Simulation summary

Ca2MgGa3Al4 (P-4m2) was studied in DFT-r2SCAN, where its volume-specific absorption cross-section σ$_{abs}$/V of a small sphere in H₂O (400–700 nm) equals 9.0 μm²/μm³ and its volume-specific absorption cross-section σ$_{abs}$/V of a small sphere in H₂O (700–1350 nm) equals 4.9 μm²/μm³.
monoclinic Pd$_{2}$IrSe$_{6}$ (No. 12) was studied in r2SCAN+rVV10, where its volume-specific absorption cross-section σ$_{abs}$/V of a small sphere in H₂O (400–700 nm) equals 17 μm²/μm³ and its volume-specific absorption cross-section σ$_{abs}$/V of a small sphere in H₂O (700–1350 nm) equals 4.4 μm²/μm³.
trigonal Ta$_{3}$NbGe$_{2}$C$_{2}$ (No. 156) was studied in DFT-r2SCAN, where its volume-specific absorption cross-section σ$_{abs}$/V of a small sphere in H₂O (400–700 nm) equals 12 μm²/μm³ and its volume-specific absorption cross-section σ$_{abs}$/V of a small sphere in H₂O (700–1350 nm) equals 4.4 μm²/μm³.
tetragonal MoRh$_{4}$Pt$_{4}$ (No. 139) was studied in DFT-r2SCAN, where its volume-specific absorption cross-section σ$_{abs}$/V of a small sphere in H₂O (400–700 nm) equals 6.9 μm²/μm³ and its volume-specific absorption cross-section σ$_{abs}$/V of a small sphere in H₂O (700–1350 nm) equals 1.8 μm²/μm³.
BiInS2 (C2/m) was studied in r2SCAN+rVV10, where its volume-specific absorption cross-section σ$_{abs}$/V of a small sphere in H₂O (400–700 nm) equals 7.8 μm²/μm³ and its volume-specific absorption cross-section σ$_{abs}$/V of a small sphere in H₂O (700–1350 nm) equals 1.6 μm²/μm³.
Within DFT-r2SCAN, CaScIn2 (P4/mmm) is found to have a volume-specific absorption cross-section σ$_{abs}$/V of a small sphere in H₂O (400–700 nm) of 17 μm²/μm³ and a volume-specific absorption cross-section σ$_{abs}$/V of a small sphere in H₂O (700–1350 nm) of 7.3 μm²/μm³.
tetragonal Pt$_{5}$Zn$_{4}$Al (No. 123) was studied in DFT-r2SCAN, where its volume-specific absorption cross-section σ$_{abs}$/V of a small sphere in H₂O (400–700 nm) equals 20 μm²/μm³ and its volume-specific absorption cross-section σ$_{abs}$/V of a small sphere in H₂O (700–1350 nm) equals 5.5 μm²/μm³.
Within DFT-r2SCAN, hexagonal PrCuSi (No. 194) is found to have a volume-specific absorption cross-section σ$_{abs}$/V of a small sphere in H₂O (400–700 nm) of 19 μm²/μm³ and a volume-specific absorption cross-section σ$_{abs}$/V of a small sphere in H₂O (700–1350 nm) of 6.7 μm²/μm³.
Within DFT-r2SCAN, tetragonal MgFeP (No. 129) is found to have a volume-specific absorption cross-section σ$_{abs}$/V of a small sphere in H₂O (400–700 nm) of 11 μm²/μm³ and a volume-specific absorption cross-section σ$_{abs}$/V of a small sphere in H₂O (700–1350 nm) of 2.5 μm²/μm³.
Within DFT-r2SCAN, orthorhombic BaPdSi$_{2}$ (No. 59) is found to have a volume-specific absorption cross-section σ$_{abs}$/V of a small sphere in H₂O (400–700 nm) of 16 μm²/μm³ and a volume-specific absorption cross-section σ$_{abs}$/V of a small sphere in H₂O (700–1350 nm) of 7.5 μm²/μm³.
monoclinic Ir$_{2}$GeSi (No. 14) was studied in DFT-r2SCAN, where its volume-specific absorption cross-section σ$_{abs}$/V of a small sphere in H₂O (400–700 nm) equals 8.5 μm²/μm³ and its volume-specific absorption cross-section σ$_{abs}$/V of a small sphere in H₂O (700–1350 nm) equals 6.7 μm²/μm³.
Within DFT-r2SCAN, Cu3AgAu4 (Pmma) is found to have a volume-specific absorption cross-section σ$_{abs}$/V of a small sphere in H₂O (400–700 nm) of 28 μm²/μm³ and a volume-specific absorption cross-section σ$_{abs}$/V of a small sphere in H₂O (700–1350 nm) of 1.8 μm²/μm³.
Within DFT-r2SCAN, tetragonal Nb$_{2}$VGe$_{2}$ (No. 127) is found to have a volume-specific absorption cross-section σ$_{abs}$/V of a small sphere in H₂O (400–700 nm) of 14 μm²/μm³ and a volume-specific absorption cross-section σ$_{abs}$/V of a small sphere in H₂O (700–1350 nm) of 4.7 μm²/μm³.
Within DFT-r2SCAN, orthorhombic AgAu$_{5}$Zn$_{6}$ (No. 71) is found to have a volume-specific absorption cross-section σ$_{abs}$/V of a small sphere in H₂O (400–700 nm) of 17 μm²/μm³ and a volume-specific absorption cross-section σ$_{abs}$/V of a small sphere in H₂O (700–1350 nm) of 1.3 μm²/μm³.
Within DFT-r2SCAN, monoclinic Ti$_{6}$FePd (No. 12) is found to have a volume-specific absorption cross-section σ$_{abs}$/V of a small sphere in H₂O (400–700 nm) of 11 μm²/μm³ and a volume-specific absorption cross-section σ$_{abs}$/V of a small sphere in H₂O (700–1350 nm) of 3.6 μm²/μm³.
tetragonal La$_{2}$MgPd$_{4}$As$_{3}$ (No. 115) was studied in DFT-r2SCAN, where its volume-specific absorption cross-section σ$_{abs}$/V of a small sphere in H₂O (400–700 nm) equals 17 μm²/μm³ and its volume-specific absorption cross-section σ$_{abs}$/V of a small sphere in H₂O (700–1350 nm) equals 7.4 μm²/μm³.
Within DFT-r2SCAN, tetragonal Co$_{4}$AgGa$_{5}$ (No. 123) is found to have a volume-specific absorption cross-section σ$_{abs}$/V of a small sphere in H₂O (400–700 nm) of 17 μm²/μm³ and a volume-specific absorption cross-section σ$_{abs}$/V of a small sphere in H₂O (700–1350 nm) of 6.5 μm²/μm³.
Within DFT-r2SCAN, orthorhombic Ca$_{2}$Ir$_{3}$Ge$_{5}$ (No. 72) is found to have a volume-specific absorption cross-section σ$_{abs}$/V of a small sphere in H₂O (400–700 nm) of 16 μm²/μm³ and a volume-specific absorption cross-section σ$_{abs}$/V of a small sphere in H₂O (700–1350 nm) of 6.5 μm²/μm³.
tetragonal NbRh$_{2}$Al$_{3}$ (No. 123) was studied in DFT-r2SCAN, where its volume-specific absorption cross-section σ$_{abs}$/V of a small sphere in H₂O (400–700 nm) equals 16 μm²/μm³ and its volume-specific absorption cross-section σ$_{abs}$/V of a small sphere in H₂O (700–1350 nm) equals 5.3 μm²/μm³.
Zr6IrIn2 (P-62m) was studied in DFT-r2SCAN, where its volume-specific absorption cross-section σ$_{abs}$/V of a small sphere in H₂O (400–700 nm) equals 15 μm²/μm³ and its volume-specific absorption cross-section σ$_{abs}$/V of a small sphere in H₂O (700–1350 nm) equals 5.6 μm²/μm³.
orthorhombic BaSrCuGe$_{2}$Si (No. 69) was studied in DFT-r2SCAN, where its volume-specific absorption cross-section σ$_{abs}$/V of a small sphere in H₂O (400–700 nm) equals 12 μm²/μm³ and its volume-specific absorption cross-section σ$_{abs}$/V of a small sphere in H₂O (700–1350 nm) equals 5.3 μm²/μm³.
Ba3Pt2Zn4 (C2/m) was studied in DFT-r2SCAN, where its volume-specific absorption cross-section σ$_{abs}$/V of a small sphere in H₂O (400–700 nm) equals 25 μm²/μm³ and its volume-specific absorption cross-section σ$_{abs}$/V of a small sphere in H₂O (700–1350 nm) equals 6.9 μm²/μm³.
Within DFT-r2SCAN, ZrCu2Zn9 (I41/amd) is found to have a volume-specific absorption cross-section σ$_{abs}$/V of a small sphere in H₂O (400–700 nm) of 10 μm²/μm³ and a volume-specific absorption cross-section σ$_{abs}$/V of a small sphere in H₂O (700–1350 nm) of 4.0 μm²/μm³.
Within DFT-r2SCAN, hexagonal Y$_{3}$Mg$_{3}$Ag$_{2}$Al (No. 189) is found to have a volume-specific absorption cross-section σ$_{abs}$/V of a small sphere in H₂O (400–700 nm) of 22 μm²/μm³ and a volume-specific absorption cross-section σ$_{abs}$/V of a small sphere in H₂O (700–1350 nm) of 5.4 μm²/μm³.